ordered SnSe$_{1.25}$S$_{0.75}$ in Cm, monoclinic, freestanding sheet, 1-layer | vdW-DF2 (remark: doubtful) | electron affinity 5.6 eV
zinc-blende cadmium sulfide in F$\bar{4}$3m, cubic, (110) slab, 14.4 Å thick film | DFT-LDA | ionization potential 6.0 eV [observed: CdS (phase not stated): ionisation energy 6.7 eV (single crystal, (110) face, 1x1 surface)]
WMo5 in P2/m | DFT (r2SCAN) | volume 16 Å³ per atom
ordered MgSn$_{0.5}$Si$_{0.5}$P$_2$ in I$\bar{4}$, tetragonal | MACE-MPA-0 (machine-learned potential) | energy of formation -0.4 eV per atom